First-principles data

clean molybdenum (110) surface, reaction Ru(EtCp)2 → C14H17Ru* + H* (by C-H scission; Ru(EtCp)2 = bis(ethylcyclopentadienyl)ruthenium), 1.12 nm² supercell by r2SCAN+rVV10 (remark: crowded by its periodic images) => transition-state Bader charge of the reacting Mo atom 0.23 e, transition-state Bader charge of the reacting C atom -0.36 e, transition-state Bader charge of the reacting H atom -0.14 e